{"compound": "NH2/NH-terminated amorphous Si3N4 (4.3 NH2/nm², 4.3 NH/nm²)", "system": "reaction C5H7O2* + H2O → Hacac + OH* at a full inhibitor layer of acetylacetone (enol) (bound by Hacac + NH2* → C5H7O2* + NH3; 3.4 per nm²), 1.16 nm² supercell", "method": "optB88-vdW//r2SCAN+rVV10", "remark": "r2SCAN+rVV10 missed its lab check on layers' densities and losses; its edge-sharing tetrahedra may be unusually reactive; one patch of a glass that a learned potential made; the slab has a lower form", "ΔE_rxn (separated reactants → adsorbed products) [eV]": -0.82, "ΔE_rxn (separated reactants → separated products) [eV]": -0.03, "energy of desorption of the volatile product [eV]": 0.79}
{"compound": "amorphous InGaZnO4", "system": "O atom (neighbours Zn at 2.02 Å (which has 4 O), In at 2.10 Å (5 O), In at 2.14 Å (4 O), In at 2.21 Å (5 O); 2.66 Å from the defect) at an O vacancy (charge +1; the missing O was bonded to 3 In; nearest metals In at 1.9 Å, In at 2.0 Å, In at 2.2 Å, Zn at 3.1 Å and In at 3.2 Å)", "method": "LAK on r2SCAN geometries", "remark": "a learned potential made the glass; it may ionize in a larger cell; this form is never the stable one in HSE06", "s-like net spin within the atom's PAW radius [electrons]": 0.009, "p-projected spin density integrated over the atomic PAW sphere [electrons]": 0.076}
{"compound": "clean (010)-oriented NiSi surface (Pnma convention, b shorter than a and c)", "system": "surface Ni atom (bonded to H and 4 Si; 0.1 Å above the adsorbate-free surface's top heavy atom; one of 2 alike) beside reacted SiH(NMe2)3 (split into C6H18N3Si (on Si) and H (on Ni)), adsorbate coverage of 0.89 per nm²", "method": "RPBE ΔSCF on r2SCAN+rVV10 geometries", "remark": "its lab check passed, but had no case like this; the thin slab distorts; the surface is metastable, as it has a lower form; its calibration, in a metal, may not carry over; other products may be lower", "binding energy E_b of the nickel 2p3/2 level with respect to the Fermi energy after calibration to one experimental line [eV]": 853.06}
{"compound": "reaction Mo(N(CH3)2)* + H* → Mo* + HN(CH3)2* on Mo(111)", "method": "optB88-vdW//rev-vdW-DF2", "remark": "the same calculation in rev-vdW-DF2 missed its lab check; a lower minimum lies just before the saddle", "E_TS − E_IS, with the reactants adsorbed separately as the initial state [eV]": 1.64}
{"compound": "the reaction Mo(NH2)F5* → Mo(HF)(NH)F4* on Mo/N-terminated β-Mo2N(001)", "method": "optB88-vdW//rev-vdW-DF2", "remark": "this method puts whole depositions too far uphill; a bond is so stretched that an adsorbate may be little more than its pieces", "surface reaction energy ΔE, each adsorbate in its own cell [eV]": 1.20}
{"compound": "protolysis reaction TaF5(g) + (CH3)2NNH2(g) → Ta(CH3N(CH3)NH)F4(g) + HF(g)", "method": "ωB97X-D3(BJ)", "298 K reaction entropy at 1 bar [J/(mol K)]": -18.6, "zero-point vibrational energy contribution to the heat of reaction [kJ mol⁻¹]": -9.3}
{"compound": "a-SiO2 slab with 4.1 surface OH per nm²", "system": "reaction O-H* + MoO2Cl2 → O-MoO2Cl* + HCl at a full inhibitor layer of (diethylamino)trimethylsilane (bound by SiMe3(NEt2) + H* → SiC3H9* + C4H11N; 2.8 per nm²), less one molecule per cell,, 1.45 nm² supercell", "method": "r2SCAN+rVV10", "remark": "one patch of a glass that a learned potential made; the slab has a lower form", "Bader charge of the reacting O atom at the transition state [e]": -1.40, "Bader charge of the reacting H atom at the transition state [e]": 0.52, "Bader charge of the reacting Mo atom at the transition state [e]": 2.56, "Bader charge of the reacting Cl atom at the transition state [e]": -0.57}
{"compound": "LaCu2", "space_group": "P6/mmm", "system": "r2SCAN structure", "method": "GGA-PBEsol", "ρ₀λ product along a (constant mean free path approximation) [×10⁻¹⁶ Ω m²]": 9.85, "product of bulk resistivity and electron mean free path for current along c, with constant mean free path [×10⁻¹⁶ Ω m²]": 16.2, "ρ_0λ from the directionally averaged conductivity in the constant-mean-free-path approximation [×10⁻¹⁶ Ω m²]": 11.3}
{"compound": "gas-phase reaction OsO2 → OsO + O", "method": "CCSD(T)//PBE0-D3(BJ)", "remark": "not checked against measurements; spin-orbit coupling is treated only roughly; a ground state's spin is unsure; a large T1 diagnostic; the program warned about an electronic state", "bond dissociation enthalpy at 298 K [kJ mol⁻¹]": 671.9}
{"compound": "dimerized Ge(100)-(2×1) with one terminal Ge-Br bond per dimer atom", "system": "etch step (*Ge)2GeBr2 + HF(g) → (*Ge)GeBr2F + *GeH (HF breaking the Ge-Ge back bond; once the site has reacted with 1 Br2), 1.28 nm² surface cell", "method": "RPBE//r2SCAN+rVV10", "remark": "not checked against measurements; a ligand bridges two atoms, which the equation doesn't show; includes the strain of a crowded layer; other bonds change too", "product energy relative to the separated reactants [eV]": 0.09}
{"compound": "the gas-phase reaction Si(OMe)3(SH) → Si(OMe)3 + SH", "method": "a collision-limit estimate on r2SCAN-D4//PBE0-D3(BJ)", "remark": "not checked against measurements", "upper bound on log10(k∞/s⁻¹) at 200 °C": -24.9, "upper bound on log10(k∞/s⁻¹) at 300 °C": -17.5, "upper bound on log10(k∞/s⁻¹) at 400 °C": -12.3}
{"compound": "freestanding (010)-oriented ZrO2 thin film 6 cation layers thick, cut from the ferroelectric orthorhombic Pca2_1 phase", "system": "polar along c, both faces bare", "method": "r2SCAN+rVV10", "remark": "not checked against measurements; the k-mesh can miss a band edge", "electron affinity from the bulk CBM, averaged over both surfaces [eV]": 3.27}
{"compound": "MoO2Cl2 adsorption complex on hydroxylated wz-ZnO(10-10) (3.0 terminal OH/nm², 3.0 bridging OH/nm², 3.0 H2O/nm²)", "system": "undissociated, 0.75 molecules/nm²", "method": "r2SCAN+rVV10", "remark": "not checked against measurements; at best metastable, as a reacted form is lower in r2SCAN+rVV10; a bond of the surface opens", "E_ad (negative values indicate attraction to the surface) [eV]": -1.36}
{"compound": "bilayer InSe (parallel, AbbA BccB stacking)", "system": "biaxial strain of +1%, stacking sequence read from the bottom up, capital letters denote anions", "method": "LDA", "remark": "not checked against measurements", "vertical distance between the nearest atomic planes of adjacent layers [Å]": 2.843, "electrostatic potential of the top vacuum region relative to the bottom one [mV]": -7.8, "interlayer shear mode frequency in the rigid-layer approximation [1/cm]": 14.8, "rigid-layer LBM frequency [1/cm]": 25.2, "⟨φ⟩_top − ⟨φ⟩_bottom (layer averages of the electrostatic potential at the atoms) [mV]": -10.3}
{"compound": "wurtzite-type Al0.67Sc0.33N with boron substituted on 16.7% of the cation sites", "system": "(0001) film, equibiaxial strain -2%, one SQS realization, cell contents Al24Sc16B8N48", "method": "r²SCAN", "remark": "not checked against measurements", "longitudinal wave velocity along the c axis at constant electric displacement [km/s]": 8.81}
{"compound": "HCl adsorbed on bare Si(100), with buckled dimers (p(2×2))", "system": "coverage 0.85 per nm², intact", "method": "CCSD(T)-corrected RPA+rSE//r2SCAN+rVV10", "remark": "not checked against measurements; at best metastable, as a reacted form is lower in r2SCAN+rVV10", "E_ad (negative values indicate attraction to the surface) [eV]": -0.30}
{"compound": "IrV2B2", "space_group": "Pnnm, No. 58", "system": "after r2SCAN structural relaxation, unit cell with c < a < b", "method": "HSE", "Sharvin conductance per unit area through the (001) plane [×10¹⁵ S/m²]": 0.621, "Sharvin conductance per unit area through the (100) plane [×10¹⁵ S/m²]": 0.441, "Sharvin conductance per unit area through the (010) plane [×10¹⁵ S/m²]": 0.504, "Sharvin conductance per unit area through the (110) plane [×10¹⁵ S/m²]": 0.457, "Sharvin conductance per unit area through the (101) plane [×10¹⁵ S/m²]": 0.594, "Sharvin conductance per unit area through the (011) plane [×10¹⁵ S/m²]": 0.617}
{"compound": "dissociative electron capture by gaseous YCl2 to give YCl + Cl⁻", "method": "r2SCAN-D4//ωB97X-D3(BJ)", "remark": "not checked against measurements", "E_th (thermochemical, 0 K) [eV]": 1.81}
{"compound": "clean TiN(100) slab", "system": "C atom (bonded to 2 H, C and Ru; one of 2 alike) of intact adsorbed tricarbonyl(2,3-dimethylbutadiene)ruthenium, adsorbate coverage of 0.86 per nm²", "method": "r2SCAN on r2SCAN+rVV10 geometries", "ground-state Bader charge of C [e]": -0.16}
{"compound": "hydroxylated monoclinic HfO2(-111), with 2.3 terminal OH, 2.3 bridging OH and 2.3 H2O per nm²", "system": "band of the free O-H stretch of hydrogen-bonded OH2 bonded to Hf (3 modes per cell), 1.3 nm² cell", "method": "r2SCAN+rVV10", "remark": "such values missed their lab check in r2SCAN+rVV10", "harmonic band position averaged over modes with intensities as weights [1/cm]": 3711, "harmonic frequency with H replaced by D [1/cm]": 2700}
{"compound": "W", "space_group": "Im-3m", "system": "free-standing 1.79 nm thick (110) film, 8 atomic layers", "method": "r²SCAN", "Fermi-level DOS per atom [states/(eV atom)]": 0.541}
{"compound": "RuAl", "space_group": "Pm-3m", "system": "free-standing 2.95 nm thick (110) film, 14 atomic layers, with 7.9 H atoms/nm² adsorbed in an ordered layer on the top face, 300 K, current along [1-10]", "method": "PBEsol on rescaled r2SCAN geometries", "remark": "not checked against measurements; a slightly lower magnetic state may exist; for the clean film: functionals differ widely on its moments", "ballistic conductance normalised by that of the bare film for the same transport direction": 0.916}
{"compound": "gas-phase dissociation Ru(CO)3(thf)⁺ → Ru(CO)3⁺ + THF", "system": "thf: tetrahydrofuran", "method": "ωB97M-V//ωB97X-D3(BJ)", "remark": "not checked against measurements; far from the other functionals", "energy change on dissociation at 0 K [eV]": 2.06}
{"compound": "amorphous 2:3:1 indium-gallium-zinc oxide", "system": "In atom (neighbours O at 2.07, 2.13, 2.13, 2.19 and 2.48 Å; nearest metal Ga at 3.09 Å; 4.04 Å from the defect) at an O vacancy holding two H (charge +1; as H2; the missing O was bonded to 1 In, 2 Ga and 1 Zn; nearest metals Ga at 2.1 Å, Ga at 2.3 Å, In at 2.4 Å, Zn at 2.8 Å and Ga at 3.4 Å)", "method": "r²SCAN", "remark": "not checked against measurements; a learned potential made the glass; this method's Ga and In couplings were 30 to 70% too small in two measured radicals; the isotropic part lacks core polarization; this form is never the stable one in HSE06", "a_iso(¹¹⁵In) [MHz]": 103, "¹¹⁵In hyperfine coupling tensor principal component (smallest in magnitude) [MHz]": 102, "intermediate-magnitude principal value of the ¹¹⁵In hyperfine tensor [MHz]": 102, "strongest principal hyperfine coupling to the indium-115 nucleus [MHz]": 103}
{"compound": "a-InZnO (In:Zn = 1:3)", "system": "In atom (bonded to 6 O; 3.36 Å from the defect) at interstitial H (charge +1; as a hydroxyl; nearest metals Zn at 2.5 Å, Zn at 2.5 Å, Zn at 2.6 Å, Zn at 2.6 Å and Zn at 2.6 Å)", "method": "HSE06 on r2SCAN geometries", "remark": "such values missed their lab check, which had only other elements; a learned potential made the glass; includes a lasting rearrangement of the glass", "¹¹⁵In quadrupolar coupling constant C_Q [MHz]": -189}
{"compound": "porous organosilicate glass (SiCOH) with a CH3:Si ratio of 2:3 (Si27C18O45H54 model)", "system": "reaction Si-CH3 + HCl → Si-Cl + CH4 of one molecule with one Si-CH3 bond, at one 1.84 Å bond picked for a low transition state, with the attacked Si bonded to O at 1.61, O at 1.63, O at 1.63 and C at 1.84 Å, and the leaving C to 3 H and 1 Si at angles of 111°, 111° and 112° to the bond, in the product", "method": "r2SCAN+rVV10", "remark": "the glass is a bond-switching model", "separation between the Si under attack and the incoming molecule's Cl [Å]": 2.04}
{"compound": "Co at the fcc Cu Σ13 (320)[001] symmetric tilt boundary", "system": "replacing copper 3.4 Å from the grain-boundary plane, one solute atom for every 0.69 nm²", "method": "r²SCAN", "remark": "this method missed its lab check", "solute binding energy relative to a substitutional site in bulk Cu, negative if bound [eV]": 0.02}
{"compound": "the aqueous reaction H2O + H14OSi9 (SMILES O[Si]12[SiH2][SiH]3[SiH2][SiH]([SiH2][SiH]1[SiH2]3)[SiH2]2) → H16O2Si9 (SMILES O[Si]1(O)[SiH2][SiH]2[SiH2][SiH2][SiH2][SiH]([SiH2]2)[SiH2]1)", "system": "undissociated molecules at 1 mol/L in pure water, no explicit solvent", "method": "r2SCAN-D4/SMD//B3LYP-D4", "remark": "checked against only a few measurements", "G(products) − G(reactants) at 25 °C [kJ mol⁻¹]": -71.1}
{"compound": "wurtzite GaN", "system": "Ga-site Cu, total magnetic moment 3 μB for q = +1 and 2 μB for q = 0", "method": "r²SCAN", "remark": "this method missed its lab check", "(+1/0) donor level above the valence band [eV]": 0.14, "(+1/0) donor level below the conduction band [eV]": 2.22}
{"compound": "lone zinc adatom on suspended monolayer 1H-WS2 with one W vacancy and its entire first S coordination shell of six atoms also vacant", "system": "adatom binding site, substrate supercell of 74 atoms", "method": "r2SCAN+rVV10", "highest occupied level relative to vacuum on the atom side [eV]": -5.73, "E_LUMO vs. vacuum level on the side with the atom [eV]": -5.58}
{"compound": "Si0.5Ge0.5(100)-(2×1), with one H on each dimer atom", "system": "reaction Si-H* + SiH(NMe2)3 → Si-SiH(NMe2)2* + HNMe2 (ligand exchange on a hydrogen-ended surface), 1.22 nm² cell", "method": "r2SCAN+rVV10", "remark": "not checked against measurements; one random arrangement of the alloy", "energy barrier measured from the adsorbed state [eV]": 1.14, "E_TS relative to separated reactants [eV]": 0.56, "reverse barrier from the adsorbed products [eV]": 0.30}
{"compound": "C6H6* → cyclo[CCHCHCHCHCH]* + H* on the Ir(111) surface", "method": "r2SCAN+rVV10//rev-vdW-DF2", "remark": "not checked against measurements", "surface reaction energy ΔE, each adsorbate in its own cell [eV]": 0.47}